Simulation summary

Formula; Space group; System; Functional; Remark; Result
zinc-blende Si₀.₅Ge₀.₅; -; C substituting for Si next to C substituting for Si, ordered mixed crystal; HSE06 hybrid DFT; "C_Si–C_Si can rearrange into a lower defect; C_Si(0) can rearrange into a lower defect"; E_bind (positive = bound) for C_Si⁰ + C_Si⁰ → (C_Si-C_Si)⁰ -0.18 eV
Bi12SiO20; I23; Si vacancy, in the growth that favours it most; r2SCAN with HSE06 band edges; further charges may be stable; formation energy for E_F in the middle of the band gap 1.58 eV